{"compound": "intermetallic VTc", "space_group": "Pm-3m", "method": "DFT-r2SCAN", "charge-current spin polarization Pj (majority spin positive) [%]": 0.0, "lowest Drude plasma frequency in any crystal direction [eV]": 5.44, "ωp (maximum over directions) [eV]": 5.44, "ρ × λ [10⁻¹⁶ Ω m²]": 12.4, "ρ0λ along the optimal transport axis [10⁻¹⁶ Ω m²]": 12.4, "product of bulk resistivity and mean free path along the least favourable axis [10⁻¹⁶ Ω m²]": 12.4}
{"compound": "sodium palladium oxide Na32PdO15", "space_group": "Im-3m", "method": "DFT-r2SCAN", "cell volume per atom [Å³ per atom]": 14.5}
{"compound": "potassium cadmium phosphide K5CdP", "space_group": "P-6m2", "method": "phonons alone in r2SCAN, at 300 K", "r2SCAN electron mean free path at 300 K [nm]": 33.0}
{"compound": "LiGe2N3", "space_group": "Imm2", "method": "r2SCAN+rVV10 with independent particles and HSE06's gap, at long wavelengths", "long-wavelength birefringence in the independent-particle approximation": 0.016, "independent-particle refractive index in the long-wavelength limit": 2.15}